formula  symmetry  system  functional  result
AuNb2(100)  P4/nmm, No. 129  10.1 Å thick layer  DFT (PBEsol)  vacuum work function 3.9 eV
TiTlCs2Cl6  R-3, No. 148  V_Cs (q = 0), supercell of 30 atoms  DFT (PBEsol)  total spin moment per cell 2 Bohr magnetons; maximum site-projected spin moment 0.660 Bohr magnetons
Ti2Se5S  Pm, No. 6  -  MVS  calculated energy gap 0.2 eV
ZrHfS2Te2  P2/m, No. 10  -  MACE-MPA-0+D3(BJ) (machine-learned potential)  shear modulus (VRH average) 19.07 GPa; aggregate Young's modulus Y (VRH) 46.59 GPa; ν (Hill average) 0.222